First-principles data

clean surface of InGaZnO4 in the amorphous phase, surface Zn atom (bonded to 3 O; 1.2 Å below the adsorbate-free surface's top heavy atom) beside intact adsorbed SiMe3(NHSiMe3), coverage 0.86 per nm²
functional: HSE06 ΔSCF on r²SCAN+rVV10 geometries
remark: its lab check passed, but had no case like this; one small patch, and a learned potential made the glass; its calibration, in a metal, may not carry over; a bond of the surface opens
BE(Zn 2p3/2) relative to E_vac of the surface prior to adsorption (single-line experimental calibration): 1027.55 eV

hydroxylated wurtzite ZnO(0001) (5.6 bridging OH/nm²), surface Zn atom (bonded to 4 O; 1.3 Å below the adsorbate-free surface's top heavy atom; one of 2 alike) beside reacted EtOH (split into C2H5O (on Zn) and H (on O)), coverage 0.92 per nm²
functional: PBEsol ΔSCF on r²SCAN+rVV10 geometries
remark: the slab has an unscreened polarization field; the slab's own field lowers the top's lines by roughly 0.2 eV against the substrate's; its calibration, in a metal, may not carry over; other products may be lower
BE(Zn 2p3/2) relative to E_vac of the surface prior to adsorption (single-line experimental calibration): 1024.64 eV